- Cs3AgSn2Cl9 in P-3m1: r2SCAN+rVV10 zz component of the Ag electric-field-gradient tensor in its principal axis system 1.09 ×10²¹ V/m², Ag-site field-gradient asymmetry parameter 0.00, zz component of the Sn electric-field-gradient tensor in its principal axis system -1.05 ×10²¹ V/m², Sn-site field-gradient asymmetry parameter 0.00